Simulation summary

When rhombohedral Sb (R-3m) is calculated with DFT-LDA (remark: doubtful: the k-mesh, or the interpolation on it, may be too coarse), the D(E) averaged from about 0.2 eV below to about 0.2 eV above EF is 0.076 states/eV per atom.
When Hg3Cd3Sb4 (P-42m) (at 6 GPa) is calculated with GGA-PBEsol (remark: doubtful), the D(E) averaged from about 0.2 eV below to about 0.2 eV above EF is 0.292 states/eV per atom.